[optB88-vdW//r2SCAN+rVV10] amorphous Ta₂O₅ with 4.7 OH per 100 Å² of surface, MoOF4 adsorbed, 1.27 nm² cell (remark: not checked against measurements; includes a surface proton's move; one patch of a glass that a learned potential made; the slab has a lower form): molecular adsorption energy (negative if bound) = -1.70 eV
[harmonic transition-state theory on rev-vdW-DF2] surface reaction Al(CH₃)₂_ads → Al(CH₃)_ads + CH₃_ads over Ru(10-15) (remark: this method missed its lab check on barriers): log10 of the forward rate constant in s⁻¹ (200 °C) = 12.6, log10 of the forward rate constant in s⁻¹ (300 °C) = 12.6, log10 of the forward rate constant in s⁻¹ (400 °C) = 12.7, log10 of the backward rate constant in s⁻¹ (300 °C, per site at unit coverages) = 7.4
[r2SCAN on r2SCAN+rVV10 geometries] bare Cu(111), Cl atom (bonded to 3 Cu of the surface) of reacted ClF (split into F (on Cu) and Cl (on Cu)), coverage 1.14 per nm² (remark: other products may be lower): Bader charge of Cl (ground state) = -0.53 e, Bader charge of Cl (with the core hole, counting its charge) = -0.02 e, adsorbate's gain of Bader electrons with the core hole (which overstates the charge transfer) = 0.51
[r2SCAN ΔSCF on r2SCAN+rVV10 geometries] clean Mo(110), C atom (in C2H6N; bonded to 3 H and N; one of 2 alike) of the adsorbed product of the step SiMe3(NMe2) → SiMe3* + NMe2*, coverage 0.89 per nm² (remark: its lab check passed, but had no case like this; the product may have lower forms): core-level C 1s binding energy (from the Fermi level, calibrated to one measured line) = 285.39 eV
[HSE06 ΔSCF on r2SCAN+rVV10 geometries] buckled-dimer Si₀.₅Ge₀.₅(100)p(2×2) surface without adsorbates, C atom (in C2H6N; bonded to 3 H and N; one of 2 alike) of reacted SiMe2(NMe2)2 (split into C4H12NSi (on Ge and Si) and C2H6N (on Si)), coverage 0.82 per nm² (remark: not checked against measurements; one random arrangement of the alloy; other products may be lower): core-level C 1s binding-energy shift (relative to C bonded to 3 H and N in gaseous SiMe2(NMe2)2) = -0.69 eV
[r²SCAN] Al₂Ti (space group Cmmm), complex of one Ti atom on an Al site and one Al vacancy, with the a axis shorter than b (remark: not checked against measurements; uses lower magnetic states in which it wasn't relaxed): binding energy (positive if they attract) (Al vacancy and Ti on Al's site) = 0.15 eV
[r²SCAN] hafnium zirconate (HfZrO₄) (space group Pc), Coᵢ diffusion, an ordered alloy, path: the lowest for long-range travel along one line, charge +3 (remark: a change of spin could lower the barrier; a rival form or path lies close; the supercell may bias an open shell's anisotropy; not checked against measurements): migration barrier at a hydrostatic volume change of -1.5% = 3.148 eV, migration barrier at a hydrostatic volume change of +1.5% = 3.143 eV, migration barrier at -2% biaxial strain in the (001) plane = 3.223 eV, migration barrier at +2% biaxial strain in the (001) plane = 3.157 eV, migration barrier at -1% strain under uniaxial stress along [100] = 3.153 eV, migration barrier at +1% strain under uniaxial stress along [100] = 3.147 eV
[HISS] absorbed moisture (a single H2O, molecular or as two -OH groups) in amorphous indium-gallium-zinc oxide with a metal atom ratio of 2:1:1, at a site beside a void where it rests at charge 0 as two hydroxyls, with O bonded to Ga at 1.86 Å, Zn at 1.95 Å, and O bonded to Ga at 2.03 Å, Zn at 2.05 Å, In at 2.21 Å, Fermi level at the conduction band minimum, against water vapour (remark: a learned potential made the glass; not checked against measurements, and a related check on crystals missed; without dispersion; one site in one model): formation energy (charge 0) = -0.65 eV
[r²SCAN] indium gallium oxide (amorphous, 1 In per 1 Ga), O atom (bonded to 3 Ga; 3.55 Å from the defect) at interstitial H (charge -1; as a hydroxyl; nearest metals In at 2.6 Å, In at 2.7 Å, Ga at 2.8 Å, In at 2.8 Å and In at 3.0 Å) (remark: not checked against measurements; a learned potential made the glass; the structure isn't a minimum in HSE06; metals trap two of the electrons, and in HSE06 such forms are almost never as stable as charge +1; includes a lasting rearrangement of the glass; without the cell's charged background, about 0.2 eV higher per unit of positive charge; with the core hole its sign may differ): initial-state O 1s binding-energy shift (relative to its element's mean in the defect-free film) = 0.09 eV, initial-state O 1s binding-energy shift (relative to the same atom without the defect) = -0.06 eV
[ωB97M-V/SMD//B3LYP-D4] Ge-Ge scission by H2O(l) (Ge model cluster: Ge(GeH₃)₃-GeH₃), 3 further explicit waters, in pure water, direct path with no adduct (remark: this method missed its lab check; rough, as its top isn't a saddle; ωB97M-V's barriers for Ge and SiGe are far above those from measured etch rates): Gibbs energy barrier at 25 °C (largest rise from the reactants or any minimum reached first) = 184.3 kJ/mol, log10 of the Eyring rate per bond in s⁻¹ (25 °C, in pure water) = -19.5
[r2SCAN + T-matrix and Boltzmann transport] periclase (magnesium monoxide), Er replacing Mg, charge +1, no free-carrier scattering, 1e20 defects/cm³, 300 K, relaxation-time approximation (remark: this method missed its lab check on dopants that give free carriers; the defect's scattering is probably a little low): phonon frequency (below which 50% of the heat is carried) = 6.8 THz, phonon mean free path (below which 50% of the heat is carried) = 21 nm
[ωB97M-V/SMD//B3LYP-D4 with no outer waters and a literature proton hydration energy] the aqueous half-reaction [Ru(C5H7O2)(H2O)4]²⁺ + e⁻ ⇌ [Ru(C5H7O2)(H2O)4]⁺, ligand, in any protonation state: acetylacetonate (remark: this method missed its lab check; the method's mean absolute error on like measurements is 0.49 V; a structure keeps a stray imaginary mode): standard reduction potential vs SHE = 0.50 V